ZnSb₂SeSCl₂ (#8) by GGA-PBEsol => minimum optical phonon frequency ω_min at the Γ point (imaginary modes negative) 40.27 cm^-1, absorption edge at α = 10 μm⁻¹ 2.006 eV, spectral reflectance at 589 nm 37.11 %, refractive index at 589 nm 3.976, optical constant k at λ = 589 nm 0.727, refractive index at 193 nm 1.448